Computed values

formula; symmetry; case; functional; result
BaAuGe; P-6m2; -; isotropic Eliashberg theory in PBEsol; Tc (isotropic Migdal–Eliashberg) 6.2 K
YScSb2; R-3m; -; r2SCAN; formation energy per atom -1.2 eV per atom
cesium auride (CsAu); Fm-3m; -; r2SCAN; CBM effective mass 0.39 m_e
Hf4B2N3; P-3m1; -; r2SCAN; atomic volume 11 A^3/atom
elpasolite CLLC; -; -; r2SCAN+rVV10; "pressure coefficient of the mean refractive index 22.37 10⁻³ per GPa; maximum stress-optic constant C 2.16 per TPa; highest AO figure of merit for longitudinal acoustic waves 9.43 10⁻¹⁵ s³/kg; maximum Brillouin figure of merit n⁷p²/(ρv) 188 10⁻⁹ m² s/kg"
Rb2AuICl6; Cmmm; -; r2SCAN+rVV10; formation energy per atom -1.2 eV per atom
BaPbF6; R-3; -; PBEsol; formation energy per atom -2.7 eV per atom
germanium disulfide (GeS2); Pbam; gap: HSE06, wavelength: 589, thickness: 500; r2SCAN with independent particles and HSE06's gap; "variation of the optical absorption onset with polarisation 0.81 eV; optical absorption coefficient α at 589 nm 0.00 per μm; maximum theoretical power conversion efficiency (PCE) of a solar absorber layer 500 nm thick 6.7 %; high-frequency dielectric constant ε∞ in the independent-particle approximation 5.27"
InTiTaO6; P42; -; evGW0; calculated bandgap 4.4 eV
BeC7N2; I-4m2; -; r2SCAN; calculated bandgap 3.0 eV
cesium ditungstate (Cs2W2O7); C2/c; -; r2SCAN; formation energy per atom -2.3 eV per atom
lutetium oxyfluoride (LuOF); R-3m; -; r2SCAN; ion-clamped dielectric constant 3.07
BaTeO3; Pna21; -; r2SCAN; CBM effective mass 1.00 m_e
Ag5PSe4Cl2; Amm2; -; r2SCAN; optical dielectric constant calculated with r2SCAN 6.84
Rb2IrAs2; Cmcm; spin polarisation off; r2SCAN; formation energy per atom -0.4 eV per atom
BaHg; Pm-3m; -; PBE; formation energy per atom -0.6 eV per atom